Q: What does transition-state theory on rev-vdW-DF2//r²SCAN+rVV10 give for the reaction O-H* + Hf(OtBu)4 → O-Hf(OtBu)3* + tBuOH (Hf(OtBu)4 = tetrakis(tert-butoxo)hafnium) at a full inhibitor layer of (dimethylamino)trimethylsilane (bound by SiMe3(NMe2) + H* → SiC3H9* + C2H7N; 2.8 per nm²) on amorphous SiO₂ surface with an OH density of 4.1 nm⁻² (1.45 nm² cell, gas at 10 Pa) (remark: not checked against measurements; from a constrained structure, not a true saddle; one patch of a glass that a learned potential made; the slab has a lower form; with estimated vibrations)?
A: The Arrhenius activation energy of the reaction from the adsorbed state (250 °C) is 2.49 eV, the log10 of the rate constant of the reaction from the adsorbed state in s⁻¹ (250 °C) is -15.3 and the log10 of the reaction probability per collision (250 °C) is -30.0.